With harmonic transition-state theory on rev-vdW-DF2, we obtain for the reaction Rh(EtCp)(chd)* + O* → Rh(cyclo[C(CHCH3)CHCHCHCH])(chd)* + OH* on Rh(111) precovered with 7.6 O per nm² (1.57 nm² cell, chd: 1,3-cyclohexadiene) (remark: this method missed its lab check on clean surfaces' barriers; the layer rearranges into a lower form than its reference; includes a transfer of charge that depends on the cell, and is probably overstated; the layer has a lower arrangement that the search missed; the search may have missed a lower arrangement of the layer; may be too fast, as any rise to the separated fragments isn't counted) a log10 of the site-normalized forward rate constant in s⁻¹ at unit coverages, 200 °C of 5.1, a log10 of the site-normalized forward rate constant in s⁻¹ at unit coverages, 300 °C of 6.5 and a log10 of the site-normalized forward rate constant in s⁻¹ at unit coverages, 400 °C of 7.5.
Calculations on the reaction Ru(CH2CHCHCH2)(PhEt)* + O* → Ru(cyclo[C(CH2CH2)CHCHCHCHCH])(CH2CHCHCH2)* + OH* on Ru(10-15) precovered with 5.9 O per nm² (1.69 nm² cell, PhEt: ethylbenzene) with harmonic transition-state theory on r²SCAN+rVV10//rev-vdW-DF2 (remark: the same calculation in rev-vdW-DF2 missed its lab check on clean surfaces' barriers; the layer rearranges into a higher form than its reference, and a lower one may exist; the search may have missed a lower arrangement of the layer; may be too fast, as any rise to the separated fragments isn't counted; further bonds break past the saddle) yield a log10 of the site-normalized forward rate constant in s⁻¹ at unit coverages, 200 °C of -1.4, a log10 of the site-normalized forward rate constant in s⁻¹ at unit coverages, 300 °C of 0.8 and a log10 of the site-normalized forward rate constant in s⁻¹ at unit coverages, 400 °C of 2.4.